Computed values

With r2SCAN ΔSCF, we obtain for an In atom (with a share of the trapped electrons; neighbours O at 2.18, 2.18, 2.18 and 2.31 Å; nearest metal In at 2.84 Å; 3.67 Å from the defect) at an O vacancy holding one H (charge -1; as H on metal; the missing O was bonded to 1 In, 1 Ga and 1 Zn; nearest metals Zn at 1.9 Å, Ga at 1.9 Å, In at 2.2 Å, Ga at 3.2 Å and In at 3.7 Å) in amorphous In-Ga-Zn oxide (In:Ga:Zn = 3:2:1) (remark: not checked against measurements; a learned potential made the glass; metals trap two of the electrons, and in HSE06 such forms are almost never as stable as charge +1; without the cell's charged background, about 0.2 eV higher per unit of positive charge) a core-electron binding energy shift ΔCEBE of In 3d from the In mean in the defect-free film of -0.04 eV.

Calculations on a C atom (in C8H26HfN4; bonded to 3 H and N; C-N 1.46 Å) of reacted Hf(NMe2)4 (turned into C8H26HfN4 (with H2 from the slab, on O)) on amorphous Ta2O5 surface at a coverage of 4.7 OH per nm² (coverage 0.79 × 10¹⁴ cm⁻²) with r2SCAN on r2SCAN+rVV10 geometries (remark: one small patch, and a learned potential made the glass; the surface is metastable, as it has a lower form; other products may be lower) yield a net Bader charge of the carbon atom in the ground state of 0.37 e, a Bader charge on core-ionised C, counting the hole's positive charge of -0.79 e and an adsorbate Bader electron gain in the core-hole state (overstates charge transfer) of 0.08.

Calculations on Ta(NtBu)(NEt2)3 adsorbed on fluorinated β-Ga2O3(010), with 2.9 terminal F and 8.7 bridging F per nm² (molecularly adsorbed at 0.49 per nm²) with r2SCAN+rVV10 (remark: not checked against measurements; the surface is metastable, as it has a lower form) yield an adsorption energy (negative if bound) of -3.23 eV.

With transition-state theory with Eckart tunneling on PBE0-D3(BJ)//ωB97X-D3(BJ), we obtain for the gas-phase ligand exchange WH2Cp2 + BCl3 → WHCp2Cl + BHCl2 (remark: not checked against measurements) a log10 of the high-pressure-limit rate constant (cm³ molecule⁻¹ s⁻¹) at 100 °C of -21.6, a log10 of the high-pressure-limit rate constant (cm³ molecule⁻¹ s⁻¹) at 200 °C of -20.3, a log10 of the high-pressure-limit rate constant (cm³ molecule⁻¹ s⁻¹) at 300 °C of -19.4 and a log10 of the high-pressure-limit rate constant (cm³ molecule⁻¹ s⁻¹) at 400 °C of -18.8.

With PBEsol on HSE06 geometries, we obtain for a Ge dangling bond (backed by two Ge and one O) with P in place of the Ge (charge 0; 0.3 Å into the Ge from the interface; nearest its centre are P at 0.0 Å, O at 1.7 Å and Ge at 2.4 Å) in a stack of HfO2 on Ge(001) (remark: atoms' shifts narrowly missed their lab check; one small model of the interface; includes a wider rearrangement of the stack) an initial-state contribution to the defect-induced Ge 2p binding-energy shift of an atom 3.9 Å from the defect's center of -0.08 eV, an initial-state contribution to the defect-induced O 1s binding-energy shift of an atom 3.9 Å from the defect's center of 0.10 eV, an initial-state contribution to the defect-induced Ge 2p binding-energy shift of an atom 4.0 Å from the defect's center of -0.03 eV, an initial-state contribution to the defect-induced Hf 4f binding-energy shift of an atom 4.1 Å from the defect's center of -0.14 eV, an initial-state contribution to the defect-induced O 1s binding-energy shift of an atom 4.1 Å from the defect's center of -0.13 eV and an initial-state contribution to the defect-induced Ge 2p binding-energy shift of an atom 4.1 Å from the defect's center of -0.02 eV.

With HSE06 hybrid DFT, we obtain for Ga-vacancy defect near the interface of a pseudomorphically strained Al0.25Ga0.75N epilayer on GaN(0001) (3.5 Å into the Al0.25Ga0.75N from interface 2, the N face, (000-1), of GaN against Al0.25Ga0.75N, at a site bonded to 4 N, Fermi level at the VBM of GaN, against α-Ga) (remark: one site in one model; the defect moves or rebonds away from this site; includes a wider rearrangement of the stack; a hybrid's energy for a metal is a doubtful reference; not checked against measurements) a ΔHf (q = +4) of 5.77 eV, a ΔHf (q = +3) of 5.77 eV and a ΔHf (q = +2) of 6.72 eV.

With HSE06 on r2SCAN geometries, we obtain for an O atom (bonded to 2 In and 1 Ga; 3.01 Å from the defect) at interstitial H (charge -1; as a hydroxyl; nearest metals In at 2.6 Å, In at 2.7 Å, In at 2.7 Å, In at 2.8 Å and In at 2.9 Å) in amorphous 2:3:1 indium-gallium-zinc oxide (remark: such values missed their lab check; a learned potential made the glass; it may ionize in a larger cell; metals trap two of the electrons, and in HSE06 such forms are almost never as stable as charge +1; includes a lasting rearrangement of the glass) a ¹⁷O NMR quadrupolar coupling parameter C_Q of 6.30 MHz.

Calculations on Na_i–Au_Si in Si (spin state with total moment 0 μB for defect charge 0 and 1 μB for defect charge -1, metastable form of the defect at charge 0) with HSE06 + one-dimensional multiphonon theory (remark: the spin is unsure; a lower electronic state was found; the carrier changes its orbital on the way; other routes probably dominate; such values missed their lab check badly, and real capture can be far faster) yield a direct multiphonon electron capture cross-section at room temperature, charge state 0 of 1.6e-19 cm², a direct multiphonon electron capture cross-section at 150 K, charge state 0 of 3.6e-21 cm², a direct multiphonon electron capture cross-section at 450 K, charge state 0 of 1.5e-18 cm², a Cn (300 K, direct multiphonon capture, defect charge q = 0 before capture) of 3.4e-12 cm³/s and an activation energy of the electron capture cross-section near 300 K, charge state 0 of 0.15 eV.

With r2SCAN meta-GGA, we obtain for Ti substituting for Al at the coincidence interface of NiAl(110) with bcc Ta(110) (one solute atom per 0.70 nm², matched at 2:3 surface cells, rotated by 0°, Ta strained by 0.1% and 0.1%) (remark: not checked against measurements; an idealized interface, with no sites tried inside the Ta) an E_seg,min (from a substitutional site in bulk NiAl, negative if bound) of -0.10 eV.

With rev-vdW-DF2, we obtain for the reaction Al(CH3)3* → Al(CH3)2* + CH3* on Al/Sc-terminated Al3Sc(111) precovered with 2.5 Me-amd per nm² (2.03 nm² cell, Me-amd: N,N'-dimethylacetamidinate) (remark: this method missed its lab check on clean surfaces' barriers; the barrier may be too high, as the path starts above the reactants' lowest state; the surface itself rearranges; the layer rearranges into a higher form than its reference, and a lower one may exist; the clean surface's cell may differ in width) a ΔΔE_TS (covered − clean, each vs. gas phase) of 0.54 eV.

Calculations on AlH(CH3)2 adsorbed on Al/Ni-terminated NiAl(110) precovered with 7.5 CH3 per nm² (0.94 nm² cell) with r2SCAN+rVV10//rev-vdW-DF2 (remark: the same calculation in rev-vdW-DF2 missed its lab check on clean surfaces; the layer rearranges into a lower form than its reference; an adsorbed state may be short-lived) yield an adsorption energy E_ads (negative = bound) of -1.41 eV and a weakening of adsorption relative to the clean surface (positive if weaker) of 0.68 eV.

Calculations on the elementary step HCOOH* → COOH* + H* on Mo(321) precovered with 2.4 cyclopentadienyl groups per nm² (simulation cell of 1.67 nm² in the surface plane) with harmonic transition-state theory on RPBE//rev-vdW-DF2 (remark: the layer has a lower arrangement that the search missed; the barrier may be far too high, as the path may not begin at the reactant's lowest pose; any barrier to entering the layer is left out) yield a log10 γ (reaction probability per gas-phase collision with the surface, no blocking by the layer, 300 °C) of -5.4.

Calculations on the reaction O-H* + VCl4 → O-VCl3* + HCl (first ligand exchange) on hydroxylated monoclinic HfO2(-111) surface with terminal and bridging OH densities of 2.3 and 2.3 nm⁻², respectively (1.31 nm² slab cell) with HSE06-D3(BJ)//r2SCAN+rVV10 (remark: r2SCAN+rVV10 missed its lab check on barriers; a higher saddle may lie on the way; a lower path may exist; no saddle was found; other bonds change too) yield an activation barrier relative to the start of the reaction pathway of 2.25 eV.

Calculations on Ar migration by the interstitial mechanism in RuO2 (P42/mnm) (in the fastest direction, along [001]) with r2SCAN + harmonic transition-state theory (remark: not checked against measurements; run without spin, though r2SCAN would give the crystal moments; the small cell strains the interstitial, raising its energy; most of the impurity would be trapped at vacancies, so a measured diffusivity would be lower; reaching this path from the most stable site may cost more) yield a log10 of the diffusion coefficient in m²/s at 100 °C of -17.2, a log10 of the diffusion coefficient in m²/s at 400 °C of -13.0, a log10 of the diffusion coefficient in m²/s at 800 °C of -11.0, an apparent activation energy of the diffusion coefficient at 400 °C of 0.70 eV and a log10 of the diffusion pre-exponential factor D0 (m²/s) at 400 °C of -7.7.

With ωB97X-D3(BJ), we obtain for an intermediate complex in the ligand exchange AlH(C2H5)2 + BH3 → AlH2(C2H5) + BH2CH2CH3 in the gas phase (spin multiplicity 1, containing both the breaking and the forming bonds) an entropy minus the summed entropies of the isolated reactants, all at 1 bar and 298 K of -166.6 J/(mol K), a r(Al–B) for the extra bond linking the two reactants of 2.14 Å, an Al-B Mayer bond order (extra bond between the reactants) of 0.40 and a Hirshfeld group charge Q of the atoms originating from the first reactant of 0.22 e.

With HISS, we obtain for O interstitial near the amorphous ZrO2/amorphous SiO2 interface (z = 0.8 Å into a-ZrO2 (z = 0 at interface 1), nearest bonded atoms 2 O at q = +2 and 3 Zr at q = -2, εF = ε_VBM of a-ZrO2, μ set by molecular O2) (remark: one site in one model; not converged with the cell's size; its depth differs with its charge; not checked against measurements) a ΔHf (q = +2) of -2.58 eV and a ΔHf (q = -1) of 3.89 eV.

With HSE06 hybrid DFT, we obtain for Mg on Zr's site next to N on O's site in monoclinic ZrO2 (P21/c) (in its lowest form at each charge) (remark: the supercell may bias an open shell's anisotropy; not checked against measurements) a minimum principal component of the elastic dipole tensor, charge state +2, Fermi level at the valence band maximum (positive for expansion) of 3.2 eV, a median eigenvalue of Pij for q = +2 and EF = Ev (positive = lattice expansion) of 7.8 eV and a P1 in the +2 charge state for EF = Ev (elastic dipole principal values ordered P1 ≥ P2 ≥ P3, positive for dilatation of the crystal) of 10.6 eV.

With G0W0@ωB97X-D3(BJ)//ωB97X-D3(BJ), we obtain for gaseous HfF4(py) (name: tetrafluoro(pyridine)hafnium) (remark: not checked against measurements) an ionisation energy of occupied level 19, counted from the highest, degenerate levels grouped of 30.4 eV, an ionisation energy of occupied level 20, counted from the highest, degenerate levels grouped of 35.0 eV and an ionisation energy of occupied level 21, counted from the highest, degenerate levels grouped of 35.7 eV.

With LAK on r2SCAN geometries, we obtain for AlAs (F-43m) with Mg replacing 1.56% of the Al atoms (3.4×10²⁰ cm⁻³) (periodic neutral impurities, r2SCAN lattice of the undoped host, spin-orbit coupling neglected) (remark: not checked against measurements) a band velocity at EF normalised to the undoped value after correction for band folding by the dopant array of 0.89, an unfolded spectral weight at the Fermi wave vector kF of 82 %, a fraction of the band's weight on magnesium at the Fermi surface of 1.0 % and a contribution of the replaced host atom to the band at the Fermi surface before doping of 0.3 %.

With HSE06 hybrid DFT, we obtain for missing O atom near the interface of a GeO2 film on Ge(111) (at a depth of 0.6 Å in amorphous GeO2 from interface 1, 2-fold coordinated by Ge) (remark: one site in one model; this method missed its lab check) a one third of the trace of the 73Ge hyperfine tensor A, atom with the most spin, charge state +1 of -157.2 MHz.

With r2SCAN with semicore states, we obtain for a Zn atom (bonded to 5 O at 1.91 to 2.50 Å) in amorphous 1:4:1 indium-gallium-zinc oxide (quenched sample no. 7, free of defects) (remark: such values missed their lab check; a learned potential made the glass) a ⁶⁷Zn quadrupole coupling constant (C_Q) of -30.4 MHz.

Calculations on N at a vacancy trap on the Mo sublattice of Mo2C (Pbcn) (5 Mo neighboring N, off-lattice displacement of host C, counting the cost of forming the vacancy, N and Mo chemical potentials from gas-phase N2 and elemental Mo) with RPBE on rescaled r2SCAN geometries (remark: not checked against measurements) yield a solution energy without ZPE correction of 2.52 eV and an E_sol incl. r2SCAN ZPE of 2.55 eV.

With LAK on r2SCAN+rVV10 geometries, we obtain for γ-InSe in space group R3m with Si on 2% of its In sites, N(Si) = 3.4×10²⁰ cm⁻³ (bulk vdW solid, neutral dopant array, site coordinated by 3 Se plus 1 In in the lower half of the layer (z), undoped-host lattice parameters from r2SCAN+rVV10, site point group 3m, SOC off) (remark: not checked against measurements; another form is close in energy, and other methods may prefer it; the sampled k-points may miss some valleys) an EF − E_CBM of the pure host at equal electron concentration with a homogeneous compensating background charge of 0.607 eV.

With LAK on r2SCAN geometries, we obtain for a Zn atom (bonded to 5 O at 1.98 to 2.34 Å) in amorphous 1:1:4 indium-gallium-zinc oxide (quenched sample no. 5, free of defects) (remark: such values missed their lab check; a learned potential made the glass) a ⁶⁷Zn quadrupole coupling constant (C_Q) of 29.6 MHz.

Calculations on a single adatom of W at a step of type A (square microfacet) on Zn(0001) with RPBE (remark: the same calculation in r2SCAN+rVV10 missed its lab check on metal adatoms; the adatom is metastable, as it's lower once it enters or rearranges the surface; the adatom is partly embedded, or the surface buckles under it; probably depends on the cell's size) yield a ΔE_ads at the bottom of the step, from the free atom (negative for exothermic adsorption) of -4.597 eV.

With DFT-LDA, we obtain for Hf0.25Zr0.75O2 (Pca2₁) doped with Si at 6.25% of the cation sublattice (zero stress, single Zr23Hf7Si2O64 SQS, single domain, axis 1 ∥ long axis, axis 3 ∥ P (fluorite reference)) (remark: not checked against measurements; a more distorted form of the stress-free polar phase is lower) a stress-form piezoelectric constant (e33) of -2.06 C/m², a stress-form piezoelectric constant (e31) of -1.58 C/m², a stress-form piezoelectric constant (e32) of -1.90 C/m², a stress-form piezoelectric constant (e15) of -0.32 C/m² and a stress-form piezoelectric constant (e24) of 1.26 C/m².

Calculations on the reaction CH3OH* → CH3O* + H* on Rh(211) precovered with 1.7 acac per nm² (1.78 nm² cell, acac: acetylacetonate) with harmonic transition-state theory on optB88-vdW//rev-vdW-DF2 (remark: the same calculation in rev-vdW-DF2 missed its lab check on clean surfaces' barriers; the barrier may be too high, as the path starts above the reactants' lowest state) yield a log10 k_fwd (s⁻¹) at 200 °C of 6.1, a log10 k_fwd (s⁻¹) at 300 °C of 7.4, a log10 k_fwd (s⁻¹) at 400 °C of 8.3 and a log10(k_rev/s⁻¹) at 300 °C, per site at unit coverages of 3.8.

With PBEsol on r2SCAN+rVV10 geometries, we obtain for an orthorhombic (Pca2_1) Hf0.5Zr0.5O2(001) ferroelectric capacitor with Mo(110) electrodes at zero bias (8 cation planes thick, ordered alloy, bcc Mo strained to fit the film, abrupt single-domain model, polarization counted from cubic fluorite, with V in place of all the outermost cations and 1/2 O added for each outermost cation at its top interface, at the bottom electrode) (remark: the same calculation in r2SCAN+rVV10 missed its lab check; sensitive to spin; includes any change in the interface's bonding) a change in electron Schottky barrier height on polarization reversal (P away from minus toward the electrode) of 0.20 eV.

With PBEsol on HSE06 geometries, we obtain for the point defect Ni_Ge in tetragonal GeO2 (charge -1, spin 1/2, about D2h symmetry, nucleus: Ge with 6 O at 1.87 to 1.94 Å, 3.4 Å from the atom with the most spin, mean of 4 alike) (remark: the isotropic part lacks core polarization) an isotropic component of the germanium-73 hyperfine tensor of -0.84 MHz and an anisotropic ⁷³Ge hyperfine coupling constant b (A∥ = a + 2b) of -0.08 MHz.

With harmonic transition-state theory on r2SCAN+rVV10//rev-vdW-DF2, we obtain for the HCOOH* → CHOH* + O* step on the (0001) facet of Ru precovered with 1.3 COD per nm² (1.59 nm² cell, cod: 1,5-cyclooctadiene) (remark: the same calculation in rev-vdW-DF2 missed its lab check on clean surfaces' barriers) a log10 k_fwd (s⁻¹) at 200 °C of 5.5, a log10 k_fwd (s⁻¹) at 300 °C of 6.6 and a log10 k_fwd (s⁻¹) at 400 °C of 7.4.

With HSE06-D3//r2SCAN+rVV10, we obtain for AsH3 on amorphous Al2O3 bearing 7.2 nm⁻² F (molecularly adsorbed at 0.90 per nm²) (remark: not checked against measurements; one small patch, and a learned potential made the glass; the surface is metastable, as it has a lower form) an adsorption energy (negative if bound) of -0.82 eV.

Calculations on a Co atom (bonded to H and 6 C, and to 2 Si of the surface) of intact adsorbed CoCp2 on clean NiSi(010) (Pnma setting, b the shortest axis) (coverage 0.89 × 10¹⁴ cm⁻²) with RPBE ΔSCF on r2SCAN+rVV10 geometries (remark: not checked against measurements; the thin slab distorts; the surface is metastable, as it has a lower form; partly dissociated, with a bond stretched by over 18%; a bond of the surface opens; less sure for a transition metal in a compound) yield a core-level Co 2p3/2 binding-energy shift (relative to Co bonded to 7 C in gaseous CoCp(CO)2, after adding the adsorbate-free surface's work function) of -3.12 eV.